Simulation summary

| crystal | space group | case | method | remark | result |
|---|---|---|---|---|---|
| reaction SiHF2(GeH3) + H2O → SiF2(OH)(GeH3) + H2 in aqueous solution | - | purely implicit solvation in pure water, undissociated molecules at 1 M | PBE0-D3(BJ)/SMD//B3LYP-D4 | checked against only a few measurements | ΔG at 25 °C -87.2 kJ/mol |
| the gas-phase dissociation SiH2(PH3)⁻ → SiH(PH3) + H⁻ | - | - | ωB97M-V//ωB97X-D3(BJ) | not checked against measurements | E_diss at 0 K 2.53 eV |
| isolated neutral Co–Tc diatomic system | - | lowest unrestricted SCF solution located | scalar-relativistic Hartree-Fock | unlike r2SCAN's | Nα − Nβ at R = 1 Å 4; Nα − Nβ at R = 1.1 Å 0.00; Nα − Nβ at R = 1.5 Å 2; Nα − Nβ at R = 1.6 Å 6; Nα − Nβ at R = 1.8 Å 6; Nα − Nβ at R = 2 Å 8 |
| AlCl2I(a) → AlCl2(a) + I(a) on the Al-terminated (110) face of Al3Ta | - | - | harmonic transition-state theory on rev-vdW-DF2 | this method missed its lab check on barriers | log10 of the forward rate constant in s⁻¹ at 200 °C 8.3; log10 of the forward rate constant in s⁻¹ at 300 °C 9.1; log10 of the forward rate constant in s⁻¹ at 400 °C 9.6; log10(k_rev/s⁻¹) at 300 °C, per site at unit coverages 11.3; log10 of the reactive sticking coefficient at 300 °C 0.0 |
| the aqueous cleavage of the Si-Ge bond of SiH3-GeH3 (a cluster model of SiGe) by OH⁻ | - | 3 further explicit waters, etchant at 1 mol/L, associative path | LC-ωPBE-D3(BJ)/SMD//B3LYP-D4 | this method missed its lab check; no saddle was found, so a constrained structure stands in for it; in ωB97M-V/SMD it lies below a neighboring minimum, so is no barrier from that side | Gibbs energy at 25 °C of the second transition state, where the silicon–germanium bond breaks, referenced to infinitely separated reactants 46.2 kJ/mol |
| OH⁻-induced splitting of GeCl3-OGeH3 (GeO2 model cluster) at its Ge–O bond under aqueous conditions | - | plus 3 explicit H2O, etchant conc. 1 M, proceeding associatively | ωB97M-V/SMD//B3LYP-D4 | this method missed its lab check | Gibbs free energy change for forming the third intermediate (adduct) from the isolated reactants at 25 °C -53.3 kJ/mol; Gibbs free energy change at 25 °C on going from the separated reactants to transition state 4 (breaking of the Ge-O bond) -39.4 kJ/mol; Gibbs free energy of the product complex relative to the separated reactants at 25 °C -59.2 kJ/mol |
| Σ11 (554)/(-1-18)[1-10] asymmetric tilt grain boundary in bcc Nb | - | - | RPBE | not checked against measurements | separation energy 3.24 J/m2 |
| the gas-phase reaction GaBr3(NCMe) → GaBr3 + MeCN | - | NCMe: acetonitrile | PBE0-D3(BJ) | this method missed its lab check | enthalpy of bond dissociation at 298 K 76.9 kJ/mol; reaction entropy ΔSr (298 K, 1 bar) 138 J/(mol K) |
| Ti(N(CH3)2)2(CH3)Cl adsorbed on Al-terminated Al3Ti(110) | - | - | rev-vdW-DF2 | - | net QTAIM charge on the adsorbate -1.70 e; Δφ on adsorption at 1.4 nm² per adsorbate -0.59 eV; highest harmonic vibrational frequency of the adsorbate 3043 cm^-1 |
| gas-phase dissociation tmeda → (CH3)2NCH2CH2N(CH2)CH3 + H | - | parent molecule: tetramethylethylenediamine | CCSD(T)//ωB97X-D3(BJ) | not checked against measurements | BDE(0 K) 3.90 eV |
| (0001) face of SiC (4H polytype) in which every outermost silicon atom carries one hydrogen atom | - | O atom (in H3O4Ru; bonded to H and Ru, and to Si of the surface; O-Ru 2.14 Å, O-surface Si 1.76 Å; one of 2 alike) of reacted RuO4 (split into ORu (on C and Si) and 3 × OH (with H from the slab, on Si)), 1.02 nm⁻² coverage | PBEsol ΔSCF on r2SCAN+rVV10 geometries | its lab check passed, but had no case like this; other products may be lower | O 1s core ionization energy (relative to the vacuum level of the surface with no adsorbate, calibrated using one experimental peak) 537.04 eV |
| AlPt2 | Pmma | relaxed using the r2SCAN functional, b the shortest axis and a the longest | LAK | - | Sharvin conductance per unit area through the (001) plane 0.112 ×10¹⁵ S/m²; Sharvin conductance per unit area through the (100) plane 0.141 ×10¹⁵ S/m²; Sharvin conductance per unit area through the (010) plane 0.163 ×10¹⁵ S/m²; Sharvin conductance per unit area through the (110) plane 0.164 ×10¹⁵ S/m²; Sharvin conductance per unit area through the (101) plane 0.118 ×10¹⁵ S/m²; Sharvin conductance per unit area through the (011) plane 0.155 ×10¹⁵ S/m² |
| coherent epitaxial Ir layer on a one-monolayer-thick MoS2 sheet | - | 1 ML film | r2SCAN+rVV10 | - | workfunction 4.48 eV; closest film–substrate contact to S, first film layer 2.12 Å; Bader charge per atom in the first layer -0.02 e; abs(μ_spin) per atom (Hirshfeld, top layer) 0.37 μB; d-band centre of the outermost atomic layer, referenced to the Fermi energy -1.56 eV |
| rhodium metal | Fm-3m | W diffusion by exchange with a vacancy, substituting for Rh, as a complex with a vacant Rh site | optB86b-vdW on r2SCAN geometries | the same calculation in r2SCAN missed its lab check on differences between solutes | activation energy of diffusion with equilibrium vacancies 4.29 eV; extrinsic diffusion activation energy (fixed vacancy concentration) 2.24 eV |
| gas-phase reaction Pd(iPr-amd)2 → Pd(iPr-amd) + iPr-amd | - | iPr-amd: N,N'-diisopropylacetamidinato | a collision-limit estimate on ωB97M-V//PBE0-D3(BJ) | not checked against measurements | log₁₀ of the upper-bound high-pressure-limit rate coefficient in s⁻¹ at 200 °C -11.3; log₁₀ of the upper-bound high-pressure-limit rate coefficient in s⁻¹ at 300 °C -5.4; log₁₀ of the upper-bound high-pressure-limit rate coefficient in s⁻¹ at 400 °C -1.3 |
| Ga9Rh2 | Pc | r²SCAN meta-GGA geometry, axes labelled c, a, b from longest to shortest | r2SCAN meta-GGA | - | resistivity times electron mean free path (same λ for all states, from the directional mean of the conductivity) 30.4 ×10⁻¹⁶ Ω m² |
| β-Si3N4(0001) with 6.0 OH/nm² and 6.0 NH/nm² | - | reaction [C4H12NSi]* + Ru(tmm)(CO)3 → [C4H12NSi]Ru(tmm)(CO)2* + CO (Ru(tmm)(CO)3 = tricarbonyl(trimethylenemethane)ruthenium) at a full inhibitor layer of bis(dimethylamino)dimethylsilane (bound by SiMe2(NMe2)2 + H* → SiC4H12N* + C2H7N; 2.0 per nm²), 1.50 nm² surface unit cell | HSE06-D3(BJ)//r2SCAN+rVV10 | not checked against measurements; the slab has a lower form | reaction energy to the adsorbed products, relative to the separated reactants 0.74 eV; E(separated products) − E(separated reactants) 0.88 eV |
| ZnCu2Zr | Fm-3m | r2SCAN-relaxed structure | r2SCAN + Boltzmann transport with a constant mean free path | this method missed its lab check | apparent Hall density at T = 295 K based on the magnitude of the average RH 1.81 ×10²² cm⁻³; Hall mobility at 295 K normalized to a 1 nm mean free path 2.28 cm²/Vs |
| Pt(111) without adsorbates | - | one impact of a neutral 6.8 eV Xe atom, incident angle 30° (0° = normal), undeflected path 0.97 Å from one Pt and 1.60 Å from a second, both in the topmost layer, sample at 0 K, frame with the highest force on the projectile | r2SCAN+rVV10 on r2SCAN geometries | not checked against measurements; one trajectory, not a mean | relative potential energy (reference: substrate at rest, projectile far from the surface) 3.36 eV |
| scandium monosilicide | Cmcm | 0.2 atomic percent excess silicon | r2SCAN + transition-state theory with r2SCAN vibrations | this method missed its lab check on diffusion in compounds; a lower path may exist | Arrhenius activation energy of the c-axis mass-transport diffusion coefficient of complete formula units (not a tracer coefficient) at 300 °C 2.89 eV; log10[Df.u. (cm² s⁻¹)] for net mass transport, not tracer diffusion, at 100 °C, ∥ c -42.1; log10[Df.u. (cm² s⁻¹)] for net mass transport, not tracer diffusion, at 300 °C, ∥ c -28.6; log10[Df.u. (cm² s⁻¹)] for net mass transport, not tracer diffusion, at 400 °C, ∥ c -24.8; frequency factor D0 for net mass transport of complete formula units along [001], not tracer diffusion 0.0007 cm²/s; diffusional activation volume, net transport of stoichiometric formula units rather than tracer, c direction 1.20 atomic volumes |
| low-density amorphous InGaZnO4 (4.75 g/cm³) | - | O atom (bonded to 2 Ga and 1 Zn at 1.85 to 2.00 Å), no defects, quench #6 | HSE06 on r2SCAN geometries | such values missed their lab check; a learned potential made the glass | ¹⁷O C_Q 4.97 MHz |
| bare (100) face of TiN | - | reaction [C5H7O2]* + Ru(EtCp)(dmpd) → dmpd* + [C5H7O2]Ru(EtCp)* (Ru(EtCp)(dmpd) = (2,4-dimethylpentadienyl)(ethylcyclopentadienyl)ruthenium) at a full inhibitor layer of acetylacetone (enol) (bound by Hacac → C5H7O2* + ½ H2; 3.4 per nm²), lateral cell area 1.78 nm², under 10 Pa of gas | transition-state theory on rev-vdW-DF2//r2SCAN+rVV10 | not checked against measurements; from a constrained structure, not a true saddle; its electronic state is in doubt; with estimated vibrations | decadic logarithm of the rate coefficient in s⁻¹ for reaction out of the adsorbed state at 250 °C -51.1 |
| AlCu | C2/m | stoichiometric, monoclinic cell with β = 125° | RPBE + transition-state theory with r2SCAN vibrations | the same calculation in r2SCAN missed its lab check on diffusion in compounds; leaves out a mechanism that could be faster; a lower path may exist | local Arrhenius slope at 300 °C, as an activation energy, of the net-transport (not tracer) diffusivity of Al in the a direction 1.62 eV; base-10 logarithm of the net-transport diffusion coefficient of aluminum along [100], as distinct from its tracer value, in cm²/s at 100 °C -22.8; base-10 logarithm of the net-transport diffusion coefficient of aluminum along [100], as distinct from its tracer value, in cm²/s at 300 °C -15.1; base-10 logarithm of the net-transport diffusion coefficient of aluminum along [100], as distinct from its tracer value, in cm²/s at 400 °C -13.0 |
| gaseous MoClI | - | name: chloroiodomolybdenum | ωB97M-V//ωB97X-D3(BJ) | not checked against measurements | IE_v 8.59 eV; adiabatic IP 8.49 eV; adiabatic EA 2.64 eV |
| surface reaction CoCl2_ads + Si_ads → CoCl_ads + SiCl_ads on Si-terminated CoSi2(111) | - | - | harmonic transition-state theory on optB88-vdW//rev-vdW-DF2 | the same calculation in rev-vdW-DF2 missed its lab check on barriers | log10(kf/s⁻¹) at 200 °C, per site at unit coverages 8.5; log10(kf/s⁻¹) at 300 °C, per site at unit coverages 9.2; log10(kf/s⁻¹) at 400 °C, per site at unit coverages 9.8; log10(k_rev/s⁻¹) at 300 °C, per site at unit coverages 7.1 |
| aqueous reaction Si(NH2)2F-NHSiH3 + H2PO4⁻ (Si–N scission, SiN_x cluster model) | - | plus 3 explicit H2O, etchant conc. 1 M, proceeding associatively | ωB97M-V/SMD//B3LYP-D4 | this method missed its lab check; no saddle was found, so a constrained structure stands in for it | ΔG(separated reactants → Si-N cleavage TS3) at 25 °C 19.2 kJ/mol |
| gas-phase dissociative ionization e⁻ + n-C4F9 → 1-C4F8 + F⁺ + 2 e⁻ | - | parent molecule: nonafluorobutyl radical | B2GP-PLYP-D3(BJ)//ωB97X-D3(BJ) | not checked against measurements | minimum energy thermochemically required for the reaction at 0 K 19.76 eV |
| ZnHf2 | I4/mmm | r2SCAN-relaxed structure | r2SCAN meta-GGA | - | average Fermi velocity 4.84 ×10⁵ m/s |
| monoclinic (P21/c) HfO2 | - | clamped to the polar phase's (001) plane at +3% biaxial strain, in its own lowest orientation | RPA@r2SCAN on r2SCAN+rVV10 geometries | not checked against measurements | total energy difference with respect to the Pca2_1 ferroelectric film -116.6 meV per formula unit |
| gas-phase dissociation BH(NMe3)⁺ → BH⁺ + NMe3 | - | - | ωB97M-V//ωB97X-D3(BJ) | not checked against measurements | E_diss at 0 K 5.09 eV |
| second transition state in the aqueous cleavage of the Si-Si bond of SiH2(OH)-Si(OH)3 (a cluster model of silicon) by HF | - | 3 further explicit waters, etchant at 1 mol/L, associative path; at this point: Si-Si breaks | B3LYP-D4/C-PCM | - | distance between the central Si and the leaving Si 3.433 Å; modulus of the imaginary frequency ωi 66 cm^-1 |
| otherwise hydrogen-terminated Si(110) surface | - | band of the Si-H stretch of SiH bonded to three Si (4 modes per cell) at the reacting site after the step SiHCl3(g) → SiCl3* + H* (at two bonded surface atoms (bare Si and bare Si)), 1.3 nm² supercell | rev-vdW-DF2 | the product may have lower forms | bond length averaged over the stretching bonds 1.503 Å |